First-principles data

SiH3CH3 adsorbed on Ni/Si-terminated NiSi(111) precovered with 0.6 iPr-dad per nm², 1.54 nm² cell, iPr-dad: 1,4-diisopropyl-1,4-diazabutadiene
functional: rev-vdW-DF2
remark: an adsorbed state may be short-lived
C-H bond length of the adsorbed species: 1.10 Å
C-Si bond length of the adsorbed species: 1.88 Å
longest Si-H bond length in the adsorbate: 1.51 Å

SiH3CH3 on tetragonal MoSi2(112), Si-terminated, precovered with CO (9.7 nm⁻²), 1.24 nm² cell
functional: rev-vdW-DF2
remark: the surface itself rearranges; the layer rearranges into a lower form than its reference; an adsorbed state may be short-lived; the layer has a lower arrangement that the search missed; may include a further rebuilding of the surface
C-H bond length of the adsorbed species: 1.10 Å
C-Si bond length of the adsorbed species: 1.86 Å
longest Si-H bond length in the adsorbate: 1.56 Å